When V_Cd in Mg2Cd2Te3Se in C2 (under the most favorable growth conditions for the defect) is calculated with r²SCAN+rVV10 with HSE06 band edges (remark: further charges may be stable), the formation energy E_f of the defect with charge +3 for a Fermi level at the top of the valence band is 1.60 eV, the formation energy E_f of the defect with charge +2 for a Fermi level at the top of the valence band is 1.35 eV, the formation energy E_f of the defect with charge 0 for a Fermi level at the top of the valence band is 2.29 eV, the formation energy E_f of the defect with charge -1 for a Fermi level at the top of the valence band is 2.72 eV and the formation energy E_f of the defect with charge -2 for a Fermi level at the top of the valence band is 3.98 eV.